Q: What does vdW-DF2 give for rhombohedral Mg₂Zn₃O₅ (R3m) (under 4 GPa pressure)?
A: The hole mass (harmonic mean over directions) is 0.871 m_e.

Q: What does optB88-vdW give for cubic Sr₂HfSnO₆ (Fm-3m)?
A: The hole mass (harmonic mean over directions) is 1.226 m_e.

Q: What does r2SCAN+rVV10 give for rhombohedral Ge₂Bi₂STe₄ (R3m)?
A: The hole mass (harmonic mean over directions) is 0.564 m_e.

Q: What does PBE give for PbCdSe2 (R-3m) (+3% biaxial strain in the (0001) plane)?
A: The hole mass (harmonic mean over directions) is 0.297 m_e, the energy relative to the unstrained cell is 11.44 meV/atom and the mean in-plane stress, positive in tension is 2.229 GPa.

Task: estimate the r2SCAN result for monoclinic Ge₃Si₃N₈ (Pm).
Answer: hole mass (harmonic mean over directions) 1.291 m_e

Q: What does LDA give for Sn2SSe (Amm2)?
A: The hole mass (harmonic mean over directions) is 0.090 m_e.

Task: estimate the PBE+D3 result for trigonal Sn₃N₄ (P31c) (remark: doubtful).
Answer: hole mass (harmonic mean over directions) 1.496 m_e

Q: What does GLLB-SC give for GaAlN2 (P3m1)?
A: The hole mass (harmonic mean over directions) is 0.776 m_e.

Task: estimate the PBEsol result for orthorhombic Ba₂CdHgSe₄ (Pmn2₁).
Answer: hole mass (harmonic mean over directions) 1.231 m_e

Q: What does LDA give for Ti3Si5C8 (P-4)?
A: The hole mass (harmonic mean over directions) is 1.367 m_e.

Task: estimate the r2SCAN+D3(BJ) result for monoclinic MgGeSi₂O₇ (C2).
Answer: hole mass (harmonic mean over directions) 2.793 m_e

Task: estimate the LDA (VWN) result for ZnSe (+3.6% (001) biaxial strain, out-of-plane dimension fixed).
Answer: hole mass (harmonic mean over directions) 0.166 m_e
Experiment gives unstrained ZnSe (F-43m) a hole mass of 0.6 m_e (density-of-states).

Task: estimate the PBE+SOC result for A-type Y₂O₃ (P-3m1) (under 5 GPa pressure).
Answer: hole mass (harmonic mean over directions) 0.895 m_e

Task: estimate the r2SCAN+D3(BJ)-ATM+SOC result for In4Te2SeS (P3m1).
Answer: hole mass (harmonic mean over directions) 0.143 m_e

Q: What does PBE give for trigonal PbCdTe₂ (P3m1)?
A: The hole mass (harmonic mean over directions) is 0.523 m_e.

Q: What does PBEsol give for GeHf2O6 (C2) (remark: doubtful)?
A: The hole mass (harmonic mean over directions) is 3.244 m_e.

Q: What does PBEsol give for Mg2CdZn3Se6 (P3m1)?
A: The hole mass (harmonic mean over directions) is 0.384 m_e.

Task: estimate the GFN1-xTB (tight binding) result for orthorhombic WMo₃S₈ (Imm2) (remark: doubtful: it relaxed to a cell whose proportions differ from the given one's by over 8%).
Answer: hole mass (harmonic mean over directions) 0.952 m_e, shear modulus (Hill average) 27.92 GPa, Young's modulus (Hill average) 71.81 GPa and Poisson's ratio (Hill average) 0.286

Task: estimate the PBE result for K3P (P63/mmc) (+3.6% shear strain between [1-100] and [0001]) (remark: doubtful: the gap is so narrow that the bands may be inverted).
Answer: hole mass (harmonic mean over directions) 1.631 m_e

Q: What does vdW-DF-C09 give for monoclinic InGaAl₅As₇ (Cm)?
A: The hole mass (harmonic mean over directions) is 0.188 m_e.

Q: What does PBEsol give for hexagonal Sc₂InAlO₆ (P-6m2)?
A: The hole mass (harmonic mean over directions) is 1.308 m_e.

Q: What does PBE+D3(BJ) give for WMo3S6Se2 (Cm)?
A: The hole mass (harmonic mean over directions) is 0.774 m_e.

Q: What does RPBE give for tetragonal LiInO₂ (I4₁/amd) (biaxially strained by +1.2% in the (001) plane) (remark: doubtful)?
A: The hole mass (harmonic mean over directions) is 1.843 m_e.

Task: estimate the PBE result for Cd2TeSe (Cm) (-1.5% uniaxial strain along [010]).
Answer: hole mass (harmonic mean over directions) 0.139 m_e, energy relative to the unstrained cell 0.991 meV/atom and uniaxial stress, positive in tension -0.609 GPa

Task: estimate the PBE result for Li2TaNbO6 (R-3).
Answer: hole mass (harmonic mean over directions) 1.775 m_e

Q: What does LDA give for monoclinic Al₂Ga₂P₃As (Pm) (-1.6% uniaxial deformation along [100])?
A: The hole mass (harmonic mean over directions) is 0.308 m_e, the energy relative to the unstrained cell is 2.730 meV/atom and the uniaxial stress, positive in tension is -2.641 GPa.

Task: estimate the LDA result for orthorhombic KYSn₂O₆ (Amm2) (under 5 GPa pressure).
Answer: hole mass (harmonic mean over directions) 1.588 m_e

Task: estimate the r2SCAN+D3(BJ) result for trigonal GaAl₂N₃ (P3m1) (+3% uniaxial deformation along [0001]) (remark: doubtful).
Answer: hole mass (harmonic mean over directions) 0.573 m_e

Task: estimate the PBEsol result for defect chalcopyrite CdGa2Te4 (I-4) (+2% biaxial strain in the (100) plane, other dimensions held).
Answer: hole mass (harmonic mean over directions) 0.196 m_e, energy relative to the unstrained cell 4.747 meV/atom and mean in-plane stress, positive in tension 1.270 GPa

Q: What does LDA give for monoclinic NiP₂ (biaxially strained by +1.6% in the (100) plane) (remark: doubtful: the gap is so narrow that the bands may be inverted)?
A: The hole mass (harmonic mean over directions) is 0.176 m_e.

Q: What does WC give for hexagonal CsInO₂ (P6₃/mmc)?
A: The hole mass (harmonic mean over directions) is 0.846 m_e.

Q: What does r2SCAN give for Rb2HgF4 (I4/mmm) (at 2 GPa)?
A: The hole mass (harmonic mean over directions) is 0.814 m_e.